{"compound": "reaction Co(CO)3(NO)(g) + 3/2 O2(g) → Co(s) + 3 CO2(g) + NO(g)", "method": "RPBE//rev-vdW-DF2", "remark": "this method missed its lab check, putting depositions too far uphill", "electronic contribution to the reaction energy [eV]": -5.66, "ΔG_rxn (200 °C, each gas at 1 bar) [eV]": -6.32, "ΔG_rxn (300 °C, each gas at 1 bar) [eV]": -6.46, "ΔG_rxn (400 °C, each gas at 1 bar) [eV]": -6.60}
{"compound": "the reaction ZrBr4(g) + 3 Al(CH3)3(g) → ZrAl3(s) + 5/2 C2H6(g) + 4 CH3Br(g)", "method": "RPBE//rev-vdW-DF2", "remark": "this method missed its lab check, putting depositions too far uphill", "electronic contribution to the reaction energy [eV]": 2.72, "ΔG_rxn (200 °C, each gas at 1 bar) [eV]": 2.48, "ΔG_rxn (300 °C, each gas at 1 bar) [eV]": 2.38, "ΔG_rxn (400 °C, each gas at 1 bar) [eV]": 2.29}
{"compound": "reaction W((CH3)3CN)2(N(CH3)2)2(g) + 2 SiCl4(g) + 5 H2(g) → WSi2(s) + 2 CH3C(CH2)CH3(g) + 2 CH3NCH2(g) + 8 HCl(g) + 2 NH3(g)", "method": "r²SCAN+rVV10//rev-vdW-DF2", "remark": "this method missed its lab check, putting depositions too far uphill", "electronic contribution to the reaction energy [eV]": 8.07, "ΔG_rxn (200 °C, each gas at 1 bar) [eV]": 3.20, "ΔG_rxn (300 °C, each gas at 1 bar) [eV]": 2.21, "ΔG_rxn (400 °C, each gas at 1 bar) [eV]": 1.23}
{"compound": "MoSi2(s) growth from the gas-phase reactants MoO2Cl2 + 5 Si2Cl6 + 2 H2 with 8 SiCl4 and 2 H2O as gaseous by-products", "method": "rev-vdW-DF2", "remark": "this method missed its lab check, putting depositions too far uphill", "electronic contribution to the reaction energy [eV]": -2.82, "ΔG_rxn (200 °C, each gas at 1 bar) [eV]": -3.50, "ΔG_rxn (300 °C, each gas at 1 bar) [eV]": -3.67, "ΔG_rxn (400 °C, each gas at 1 bar) [eV]": -3.83}
{"compound": "reaction Cu(P(CH3)3)Cp(g) + 1/2 CH3CH(CH3)OH(g) → Cu(s) + CpH(g) + P(CH3)3(g) + 1/2 CH3C(CH3)O(g)", "method": "RPBE//rev-vdW-DF2", "remark": "this method missed its lab check, putting depositions too far uphill", "electronic contribution to the reaction energy [eV]": -0.07, "ΔG_rxn (200 °C, each gas at 1 bar) [eV]": -0.85, "ΔG_rxn (300 °C, each gas at 1 bar) [eV]": -0.99, "ΔG_rxn (400 °C, each gas at 1 bar) [eV]": -1.12}
{"compound": "the reaction PtF6(g) + 3 Zn(C2H5)2(g) → Pt(s) + 3 Zn(g) + 6 C2H4(g) + 6 HF(g)", "method": "r²SCAN+rVV10//rev-vdW-DF2", "remark": "this method missed its lab check, putting depositions too far uphill", "electronic contribution to the reaction energy [eV]": -0.72, "ΔG_rxn (200 °C, each gas at 1 bar) [eV]": -8.04, "ΔG_rxn (300 °C, each gas at 1 bar) [eV]": -9.47, "ΔG_rxn (400 °C, each gas at 1 bar) [eV]": -10.89}
{"compound": "reaction Rh(C2H4)2(acac)(g) + 47/4 O2(g) → Rh(s) + 9 CO2(g) + 15/2 H2O(g)", "system": "acac: acetylacetonate", "method": "rev-vdW-DF2", "remark": "this method missed its lab check, putting depositions too far uphill", "electronic contribution to the reaction energy [eV]": -49.23, "ΔG_rxn (200 °C, each gas at 1 bar) [eV]": -51.22, "ΔG_rxn (300 °C, each gas at 1 bar) [eV]": -51.68, "ΔG_rxn (400 °C, each gas at 1 bar) [eV]": -52.15}
{"compound": "the reaction Mo(acac)3(g) + 3/4 (CH3)3CNH2(g) → Mo(s) + 3/4 CH3C(CH2)CH3(g) + 3/4 CH3CN(g) + 21/4 C2H4(g) + 3 CO2(g)", "system": "acac: acetylacetonate", "method": "rev-vdW-DF2", "remark": "this method missed its lab check, putting depositions too far uphill", "electronic contribution to the reaction energy [eV]": 5.84, "ΔG_rxn (200 °C, each gas at 1 bar) [eV]": -0.73, "ΔG_rxn (300 °C, each gas at 1 bar) [eV]": -1.97, "ΔG_rxn (400 °C, each gas at 1 bar) [eV]": -3.20}